| Formula | Theory | Remark | d$_{min}$(adatom–Cl) at the lowest-energy adsorption site [angstrom] | Height h at the preferred adsorption site, above the top atom of the clean surface [angstrom] | QTAIM (Bader) charge at the minimum-energy site [e] | Size of the adatom's Hirshfeld spin moment at its lowest-energy binding site [μB] |
|---|---|---|---|---|---|---|
| individual Pb adatom on the (2×1) reconstruction of Si(100) with all dimer atoms singly Cl-terminated | r²SCAN+rVV10 | the adatom is metastable, as it's lower once it enters or rearranges the surface; may depend on the cell and k-mesh | 2.92 | -0.03 | 0.81 | 0.64 |